PBE run on TaVCSn (Pmm2, #25) finished: density = 8.614 g/cm³, mean distance to the nearest neighbour = 2.186 Å, lattice constant a = 3.004 Å, lattice constant b = 3.112 Å, lattice constant c = 7.477 Å, mean distance from the Ta site to its 2 nearest neighbours = 2.722 Å